compound	system	theory	remark	d_TS(Mo–O), reacting atoms [angstrom]	d_TS(Cl–Al), reacting atoms [angstrom]	d_TS(Mo–Cl), reacting atoms [angstrom]	d_TS(O–Al), reacting atoms [angstrom]
a-Al2O3 with an OH site density of 7.2 sites/nm²	reaction [C2H3O2]* + MoO2Cl2 → Cl* + [C2H3O2]MoO2Cl* at a full inhibitor layer of acetic acid (bound by AcOH + OH* → C2H3O2* + H2O; 5.4 per nm²), less one molecule per cell,, 1.11 nm² cell	r²SCAN+rVV10	one patch of a glass that a learned potential made; the reference layer relaxed to a lower form; the slab has a lower form	1.93	2.26	3.53	4.32